Calculated properties

- monoclinic Hf$_4$N$_5$ (No. 12): MACE-MPA-0 (machine-learned potential) Voigt–Reuss–Hill shear modulus 120.4 GPa, Hill Young's modulus E$_H$ 301.5 GPa, Voigt-Reuss-Hill Poisson ratio ν$_{VRH}$ 0.252, polycrystalline longitudinal elastic wave velocity v$_l$ 5.660 km/s, shear sound speed (polycrystalline) 3.259 km/s, θ$_D$ from elastic constants 461.1 K
- tetragonal Al$_2$CuAg$_2$ (No. 107): vdW-DF3-opt1 ΔE$_f$ -0.1 eV/atom
- monoclinic MgSrSCl$_2$ (No. 10): rVV10 Voigt–Reuss–Hill shear modulus 9.22 GPa, Hill Young's modulus E$_H$ 24.88 GPa, Voigt-Reuss-Hill Poisson ratio ν$_{VRH}$ 0.349
- Rh2O3(II)-type In$_2$O$_3$, +3.6% shear deformation between [001] and [010]: HSE06@PBE theoretical lowest direct bandgap 2.388 eV; vs lab value: unstrained In2O3 (cubic, Ia-3): band gap 2.8 eV